Simulation summary

MACE-MPA-0 (machine-learned potential) gives CoAl5 in P2/m an enthalpy of formation of -0.11 eV/atom. LDA gives TiWMoAl in No. 216 an enthalpy of formation of -0.14 eV/atom.